First-principles data

Formula; Symmetry; Case; Functional; Remark; Largest host-atom relaxation distance [angstrom]
AlClH4Na2O4; P4/nmm, No. 129; neutral Cl self-interstitial (Cl_{i}), 48-atom cell; DFT-PBEsol; -; 1.192
TiHfTaSe6; P3m1; neutral Ta interstitial, 36-atom cell; r2SCAN+D3(BJ); -; 2.942
C5MoTa2Zr2; C2/m, No. 12; neutral C self-interstitial (C_{i}), 30-atom cell; DFT-r2SCAN; -; 0.421
Au4InSi; P-1, No. 2; neutral Au vacancy (VAu) (site 3 of 4), 36-atom cell; DFT-PBEsol; doubtful: a reported test of magnetic order or of stability may not show what is said of it; 0.986